Simulation summary

- Si0.5Ge0.5(100)-(2×1), with one H on each dimer atom, then modified (H replaced by F: 3.3 per nm²), recoil ejection of F from the surface, individual trajectory of fluorine recoiling perpendicularly outward from the very top of the slab, initial kinetic energy 6.813 eV, 1 F–Si bond to the surface, 0 K, 1.22 nm² cell: r²SCAN molecular dynamics normal component of the F kinetic energy after 6.77 fs 5.20 eV, normal component of the F kinetic energy after 14.89 fs 3.35 eV, normal component of the F kinetic energy after 23.89 fs 2.14 eV, normal component of the F kinetic energy after 35.89 fs 1.37 eV, normal component of the F kinetic energy after 50.89 fs 0.98 eV, normal component of the F kinetic energy after 67.39 fs 0.79 eV
- dimerized Si(100) (2×1) carrying 5.1 F atoms/nm² on former Cl sites of an adlayer of one Cl per dimer atom, recoil ejection of F from the surface, individual trajectory of fluorine recoiling perpendicularly outward from 0.42 Å below the slab's highest atom, initial kinetic energy 6.879 eV, 1 F–Si bond to the surface, 0 K, 1.18 nm² cell: r²SCAN molecular dynamics normal component of the F kinetic energy after 6.75 fs 5.19 eV, normal component of the F kinetic energy after 14.92 fs 3.23 eV, normal component of the F kinetic energy after 25.41 fs 1.86 eV, normal component of the F kinetic energy after 36.51 fs 1.20 eV, normal component of the F kinetic energy after 52.93 fs 0.80 eV
- fluorinated MgO(111), with 13.1 bridging F per nm², recoil ejection of F from the surface, outermost F atom with 3 F-Mg bonds to the surface, 9.176 eV recoil along the outward surface normal, 0.91 nm² cell, 0 K, single trajectory: r²SCAN molecular dynamics (remark: the fragment may still share charge with the slab where its flight was stopped) normal component of the F kinetic energy after 5.68 fs 8.20 eV, normal component of the F kinetic energy after 11.91 fs 6.32 eV, normal component of the F kinetic energy after 17.83 fs 4.84 eV, normal component of the F kinetic energy after 26.1 fs 3.43 eV, normal component of the F kinetic energy after 35.95 fs 2.42 eV, normal component of the F kinetic energy after 45.47 fs 1.92 eV